Simulation summary

r2SCAN+rVV10 with HSE06 band edges gives an orthorhombic InGaN2 (010) [wurtzite (10-10)]/M'-type gadolinium tantalate (001) heterostructure (remark: 4f levels left out) a VBO (film relative to the substrate) of 2.50 eV and a CBO (film relative to the substrate) of -1.50 eV.
r2SCAN+rVV10 with HSE06 band edges gives a cubic iron monosilicide (110)/cation-ordered rock-salt lithium orthoniobate (110) heterostructure a VBO (film relative to the substrate) of 3.51 eV and a CBO (film relative to the substrate) of -0.52 eV.
r2SCAN+rVV10 gives titanium nitride (001) bonded to calcium carbonate (10−14) an interfacial distance of 2.12 Å.
Experimentally, In on SiC (6H) has a Schottky barrier for electrons of 0.84 eV (300 K, n-type, I-V). r2SCAN+rVV10 with HSE06 band edges gives indium (101) bonded to 4H-structured silicon carbide (10−10) a barrier height Φ_Bn of 1.66 eV.
HSE06 with spin–orbit coupling predicts that Hg0.25Zn0.75Se0.75Te0.25/Zn0.25Cd0.75S0.4375Se0.5625 on InP(001) has a CBO (second layer relative to the first layer) of -0.106 eV, a VBO (first layer relative to the second layer) of 0.707 eV, a calculated energy gap of the first layer of 1.199 eV and a calculated energy gap of the second layer of 1.800 eV.
r2SCAN+rVV10 gives a rhenium (0001) contact to monolayer molybdenum disulfide an unrelaxed work of separation W_sep of 1.683 J/m2, an interlayer distance of 2.366 Å, a work function Φ of the contact of 5.058 eV and an E_vac(with sheet) − E_vac(without sheet) of -0.337 eV.
r2SCAN+rVV10 predicts that cubic gallium arsenide (110) on cubic boron phosphide (110) has an interfacial work of separation of 1.58 J/m2, a d_min (film–substrate) of 2.06 Å and an interface dipole of -0.95 eV.
r2SCAN+rVV10 with HSE06 band edges predicts that hexagonal molybdenum mononitride (11-20)/rhombohedral magnesium titanate (01-12) (remark: this method failed a lab check: a barrier's change between two metals on one substrate) has a barrier height Φ_Bn of 0.84 eV and a barrier height Φ_Bp of 4.43 eV.
DFT-r2SCAN gives a RhTc gate on a-HfO2 (remark: a learned potential made the glass) a metal work function after separation from the dielectric of 4.475 eV and an unrelaxed work of separation of 2.086 J/m2.
r2SCAN+rVV10 with HSE06 band edges predicts that a monoclinic arsenic trisulfide (010)/cubic indium phosphide (110) heterostructure has a VBO (film relative to the substrate) of -1.02 eV and a CBO (film relative to the substrate) of 0.30 eV.
DFT-r2SCAN gives Ir2Si/6H-SiC (0001) an interface energy per unit area of 1.05 J/m2.
r2SCAN+rVV10 gives tetragonal Zr3GeO8 (001) on body-centered cubic molybdenum (100) (remark: an idealized interface; this method failed its lab check) a static (relaxed-ion) inverse interfacial capacitance of -0.1 m²/F and a relaxed-ion equivalent oxide thickness change ΔEOT of 0.0 Å.
DFT-r2SCAN gives a largely disordered PbPd gate on a-HfSiO4, with 4.5 O/nm² at the interface (remark: a learned potential made the glass; this method failed its lab check) an effective gate work function φ_m,eff of 5.116 eV.
r2SCAN+rVV10 gives 1L-MoSi2N4/1L-WSTe an E_b of 19.56 meV Å⁻², an interlayer distance of 3.574 Å and an interface dipole of -0.129 eV.
r2SCAN+rVV10 with dielectric-dependent hybrid r2SCAN band edges gives F-43m InAs(100) on P-4m2 InGaAs2(001) [zincblende (100)], fit 4 (remark: not checked against measurements) a VBO (film relative to the substrate) of -0.05 eV and a CBO (film relative to the substrate) of -0.35 eV.
r2SCAN+rVV10 gives trigonal AgScSe2 (0001) on trigonal palladium thiophosphate (0001) an interfacial work of separation of 0.31 J/m2, a d_min (film–substrate) of 2.59 Å and an interface dipole of -0.61 eV.